DFT results

interstitial O near the interface of Al2O3 on 4H-SiC(0001), 0.4 Å into the amorphous Al2O3 from interface 2, the C face, (000-1), of 4H-SiC against Al2O3, bonded to 1 Al + 1 C at charge +1, bonded to 1 Al + 1 C at charge 0; DFT-HSE06 (remark: one site in one model; this method missed its lab check); vertical (+1 → 0) level relative to the valence band maximum of 4H-SiC: 0.57 eV; relaxation energy after the vertical transition from charge +1 to 0: 0.48 eV; 1D configuration coordinate offset ΔQ, charge states +1/0: 1.0 amu^½ Å
Si vacancy near the interface of nitrided SiO2 on the polar faces of 4H-SiC, 6.4 Å into the 4H-SiC from interface 2, the C face, (000-1), of 4H-SiC against nitrided SiO2, at a site bonded to 4 C; DFT-HSE06 (remark: one site in one model; the defect moves or rebonds away from this site; this method missed its lab check); vertical (+2 → +1) level relative to the valence band maximum of 4H-SiC: 1.74 eV; relaxation energy after the vertical transition from charge +2 to +1: 0.39 eV; vertical (+1 → +2) level relative to the valence band maximum of 4H-SiC: 0.92 eV; relaxation energy after the vertical transition from charge +1 to +2: 0.43 eV; 1D configuration coordinate offset ΔQ, charge states +2/+1: 0.8 amu^½ Å